Calculated properties

compound & symmetry & functional & remark & formation energy [eV per atom] \\
\hline
CsLuO2 & P63/mmc & DFT-PBEsol & - & -2.69 \\
Au2CuSn & Pm & DFT-PBEsol & - & 0.01 \\
In4NPAs2 & P-42m & PBEsol+SOC & doubtful: it includes the strain energy of another functional's geometry & -0.03 \\
Ba2Rh & P-3m1 & PET-OMAD-S (machine-learned potential) & - & -0.06 \\
Zn2ZrO4 & Imma & DFT (LDA) & doubtful: it includes the strain energy of another functional's geometry & -2.50 \\
TiNb & Cmmm & DFT-PBEsol & - & 0.07 \\
In2AlGaSe4 & C2 & DFT-HSE06 & doubtful: it includes the strain energy of another functional's geometry & -0.67 \\
Sr2Ca4TeSeS4 & C2 & DFT-PBEsol & - & -2.06 \\